| formula | theory | result |
|---|---|---|
| Pmmm KAuO2(011) on P63/m Si3N4(11-20) | r2SCAN+rVV10 with HSE06 band edges | valence band offset (KAuO2 relative to Si3N4) 1.64 eV; conduction band offset (KAuO2 relative to Si3N4) -1.25 eV |
| P42/mmc PtS(112) on P21/c TaON(100), fit 2 | r2SCAN+rVV10 with HSE06 band edges | valence band offset (PtS relative to TaON) 2.62 eV; conduction band offset (PtS relative to TaON) 1.11 eV |